{"formula": "α-cristobalite SiO2(101) surface with 4.9 single silanol groups per nm²", "case": "surface O atom (bonded to H and Si, and to Hf of the adsorbate; level with the adsorbate-free surface's top heavy atom) beside the adsorbed product of the step Hf-O-H* + ZnEt2 → Hf-O-ZnEt* + C2H6 (earlier: HfCl4 binds at O-H and loses Cl as HCl, then H2O replaces the grafted group's Cl with OH, releasing HCl (three times)), coverage 0.61 per nm²", "xc": "r²SCAN ΔSCF on r²SCAN+rVV10 geometries", "remark": "its lab check passed, but had no case like this; the product may have lower forms", "O 1s XPS peak position on a binding-energy scale zeroed at the adsorbate-free surface's vacuum level and calibrated with one measured line [eV]": 539.57, "O 1s chemical shift referenced to the substrate's own O 1s line [eV]": 1.60, "initial-state component of the O 1s binding energy shift with respect to the substrate line [eV]": 1.37, "O 1s core-level shift from the substrate line (final-state part only) [eV]": 0.23}